{"formula": "Ge₅SiAs₄", "sg": "No. 12", "xc": "DFT-r2SCAN", "formation energy from the elements [eV per atom]": -0.03}